compound & symmetry & case & theory & vacuum work function [eV] \\
\hline
Ru2CuAl3 (100) surface & #129 & thickness t = 10.6 Å & r²SCAN+SOC & 4.88 \\
Zr4GaSi & - & (101)-oriented film, roughly 8 angstroms thick, using the ordered phase's crystallographic axes, outermost gallium atoms replaced by aluminum & PBEsol & 3.60 \\
HfAuAl (11-20) surface & #187 & thickness t = 4.4 Å & HSE06 & 4.53 \\
ScPd7Ga2 (100) surface & #139 & thickness t = 4.0 Å & HSE06 & 4.45 \\